1. MgZnO2 in Ama2: MACE-MPA-0 (machine-learned potential) cell volume per atom 12.8 Å³/atom
2. rhombohedral Sr₂OS in R3̄m: SevenNet-0 (machine-learned potential) cell volume per atom 22.7 Å³/atom
3. orthorhombic WMoTe₄ in Pmma: vdW-DF2 cell volume per atom 30.3 Å³/atom
4. PbSnP2 in P3m1: PBE+D3(BJ) cell volume per atom 30.2 Å³/atom